Computed values

BaCaTiRuO6 in Pmmm was studied in r²SCAN, where its atomic volume equals 12.1 Å^3/atom.

Within r2SCAN+rVV10, YSc2N3 in P4/mmm (remark: doubtful: it includes the strain energy of another functional's geometry) is found to have a ΔHf of -2.16 eV per atom.

Within GGA-PBE, ScTaMnCo in P4mm is found to have a N(E) within ~0.2 eV of EF of 0.445 states/eV per atom and an average electron speed at the Fermi level of 2.774 10⁵ m/s.

Within PET-OMat-S (machine-learned potential), CaAl2Si2-type BaCd2As2(10-11) surface (3.5 Å film) is found to have a surface formation energy of 0.39 J/m2.

Within PBE+D3(BJ), Sn2Pt2S7Se in Cm is found to have an effective mass of electrons of 0.45 mₑ.

Within r2SCAN+D3(BJ), WMo3SSe7 in Cm is found to have an atomic volume of 20.2 Å^3/atom.

A two-dimensional (2D) nanosheet of 2H-WSSe in P63mc (2 layers) was studied in GGA-PBE (remark: doubtful), where its valence band maximum below the vacuum level equals 5.69 eV.

Within MS2, B substituting for Be in NaBeAs in P63/mmc (1 in 8) is found to have a cell spin magnetic moment of 0.979 μB and a max. atomic spin moment ms of 0.242 μB.

A neutral missing In atom (V_In) in InBPSb in R3m (28-atom cell, from the pure elements) was studied in PET-OMat-S (machine-learned potential), where its formation energy equals 2.19 eV.

The neutral Ti self-interstitial (Ti_i) in TiS2 in P-3m1 (27-atom cell) was studied in GGA-PBE, where its N(E) within ~0.4 eV of EF equals 0.394 states/eV per atom.

The (010) surface of ScInN2 in Pmmn (4.6 Å film) was studied in r²SCAN, where its valence band maximum below the vacuum level equals 4.17 eV.

Fe on the Pd site (Fe_Pd) in LiPd2Sn in Fm-3m (1 in 16) was studied in GGA-PBEsol, where its N(E) within ~0.4 eV of EF equals 0.441 states/eV per atom, its spin polarisation near the Fermi level equals -7.25 %, its cell spin magnetic moment equals 1.889 μB and its max. atomic spin moment ms equals 2.200 μB.

Within LAK, the (100) surface of PbCaO2 in Pmma (7.4 Å film) (remark: doubtful: it includes the strain energy of another functional's geometry) is found to have a surface formation energy of 0.48 J/m2.

The (111) surface of Cu2O in Pn-3m (7.3 Å film) was studied in GGA-PBEsol, where its surface formation energy equals 0.93 J/m2.

Within GGA-PBEsol, the (11-20) surface of Ta6C2N in P312 (10.8 Å film) is found to have a N(E) within ~0.2 eV of EF of 0.573 states/eV per atom.

A neutral Sc-on-Sr antisite (Sc_Sr) in SrSc2HfGe2 in I4mm (30-atom cell) was studied in r²SCAN (remark: doubtful: the average over energy may be far from the value at the Fermi level itself, and can even change the other way), where its N(E) within ~0.4 eV of EF equals 0.918 states/eV per atom.

A two-dimensional (2D) nanosheet of Mo2SSe3 in Cm (2 layers) was studied in PBE+D3(BJ), where its theoretical band gap Eg equals 1.01 eV.

Within GGA-PBEsol, Cd3ZnS4 in Cm is found to have an effective mass of electrons of 0.13 mₑ.

Sb substituting for Se (site 5 of 5) in Pt3SSe5 in Cm (1 in 15) was studied in DFT-LDA, where its N(E) within ~0.4 eV of EF equals 0.265 states/eV per atom.

CdZnSeTe(11-20) surface in R3m (4.3 Å film) was studied in PBE+D3, where its surface formation energy equals 0.39 J/m2.

Within r2SCAN+rVV10, a neutral Cu vacancy (site 1 of 2) in PdCu3 in P4/mmm (under -2% of biaxial strain in the (001) plane, 32-atom cell) is found to have a N(E) within ~0.4 eV of EF of 0.327 states/eV per atom.

Within PBE+D3(BJ), CuPt-ordered GaAlAs2(11-20) surface (18.0 Å film) is found to have a valence band maximum below the vacuum level of 5.10 eV.

LaRhSi3(100) surface in I4mm (12.7 Å film) was studied in r²SCAN, where its N(E) within ~0.2 eV of EF equals 0.347 states/eV per atom.

Within PBE+rVV10L, a sheet of BiSb3Se2Te4 is found to have a valence band maximum below the vacuum level of 5.15 eV.